## Ni7Pt4Te (I4/mmm)
r²SCAN results
rigidity modulus: 45 GPa
elastic modulus: 114 GPa

## CsBa3(CN2)(N3)F4 (Cmme)
G0W0 from r²SCAN, before the exciton results
computed QP gap Eg (G₀W₀, no e–h interaction): 5.62 eV

## Hf16O48RuZn15 (R3)
HSE06 results
computed bandgap energy: 3.41 eV

## C5Hf4Ti (I4/m)
r²SCAN results
bulk modulus B0: 246 GPa

## Al2Ru3Si3 (P-4n2)
r²SCAN+rVV10 results
magnetization M: 0.00 μB per atom

## LiAgAlBS4 (I-4)
r²SCAN results
bulk modulus B0: 70 GPa

## Ba2Sr3Ni2Sc4Si2O10 (I4/mmm)
r²SCAN results
atomic volume: 15.4 A^3/atom

## C5Ta5Zr (C2/m), (010)-oriented surface
r²SCAN results
surface formation energy: 1.86 J m-2